[r2SCAN ΔSCF on r2SCAN+rVV10 geometries] amorphous Al2O3 with 7.2 OH groups/nm², W atom (in F5W; bonded to 5 F, and to O of the surface) of the adsorbed product of the step O-H* + WF6 → O-WF5* + HF, surface coverage 0.90 nm⁻² (remark: not checked against measurements; one small patch, and a learned potential made the glass; the surface is metastable, as it has a lower form; the product may have lower forms; less sure for a transition metal in a compound): initial-state W 4f7/2 chemical shift referenced to W bonded to 6 F atoms in the free WF6 molecule = -1.85 eV